Simulation summary

formula, symmetry, theory, ΔEf [eV per atom]
Ni43Au14Al2, P-3, r2SCAN, -0.01
Ba2HfZrN4, P4/nmm, r2SCAN, -1.55
K16CoMo7O32, Pm, r2SCAN+U, -2.06
Sr2Zr3N5, P21/m, r2SCAN, -1.62